Crystal; Space group; Case; Method; Remark; Surface energy [J/m2]
ZrGe; Cmcm; (010) slab, film thickness 5.0 Å; GAM; doubtful: it includes the strain energy of another functional's geometry; 1.47